According to r²SCAN on HSE06 geometries, a Cd dopant on a Ga site in wurtzite GaN (charge 0, spin 1/2, about Cs symmetry, nucleus: Ga with 4 N at 1.94 to 1.95 Å, 3.52 Å from the atom with the most spin) (remark: the isotropic part lacks core polarization; in a test radical the isotropic part was over 25% off the all-electron value) has an A_iso(⁶⁹Ga) of -18.9 MHz and an anisotropic part (A∥ − a_iso)/2 of the ⁶⁹Ga hyperfine interaction of 0.51 MHz.